{"compound": "Li2TiGeB2O8", "space_group": "I-4", "method": "r²SCAN", "calculated smallest direct band-gap energy E_g,dir [eV]": 4.59}
{"compound": "BaPb2I6", "space_group": "P-31m", "method": "HSE06", "calculated smallest direct band-gap energy E_g,dir [eV]": 3.50}
{"compound": "Li8HfO6", "space_group": "R-3", "method": "HSE06", "calculated smallest direct band-gap energy E_g,dir [eV]": 7.42}
{"compound": "LiAsTe2", "space_group": "P3m1", "method": "r²SCAN", "calculated smallest direct band-gap energy E_g,dir [eV]": 1.40}
{"compound": "ordered BiBr0.5Cl2.5", "space_group": "C2/m", "method": "r2SCAN+D4", "calculated smallest direct band-gap energy E_g,dir [eV]": 2.29}
{"compound": "PbLaO2I", "space_group": "Cmcm", "method": "HSE06", "calculated smallest direct band-gap energy E_g,dir [eV]": 4.21, "calculated density [g cm⁻³]": 7.05, "energy relative to competing phases [meV/atom]": 17}
{"compound": "KIO3", "space_group": "R3c", "method": "HSE06", "calculated smallest direct band-gap energy E_g,dir [eV]": 3.95, "calculated band gap with SOC [eV]": 3.74, "measured": "KIO3 (P1): optical gap = 4.02 eV (single crystal, 298 K, optical absorption edge)"}
{"compound": "AgTiO(AsO4)", "space_group": "Pna21", "method": "HSE06", "calculated smallest direct band-gap energy E_g,dir [eV]": 4.13}
{"compound": "SnGeTeI2", "space_group": "P3m1", "method": "HSE06", "calculated smallest direct band-gap energy E_g,dir [eV]": 1.33}
{"compound": "TlGeI3", "space_group": "R3m", "method": "HSE06", "calculated smallest direct band-gap energy E_g,dir [eV]": 1.03}
{"compound": "UOCl4", "space_group": "I4/m", "method": "HSE06", "calculated smallest direct band-gap energy E_g,dir [eV]": 3.01}
{"compound": "defect chalcopyrite CdAl2Te4", "space_group": "I-4", "method": "r²SCAN", "calculated smallest direct band-gap energy E_g,dir [eV]": 2.20}
{"compound": "Cr2Se3", "space_group": "R-3c", "method": "HSE06", "calculated smallest direct band-gap energy E_g,dir [eV]": 0.73}
{"compound": "Mg4AlPS4", "space_group": "I-4", "method": "HSE06", "calculated smallest direct band-gap energy E_g,dir [eV]": 3.45}
{"compound": "PtSe2", "space_group": "R-3m", "method": "HSE06", "calculated smallest direct band-gap energy E_g,dir [eV]": 1.39}
{"compound": "CsGaO2", "space_group": "I-42d", "method": "HSE06", "calculated smallest direct band-gap energy E_g,dir [eV]": 4.95}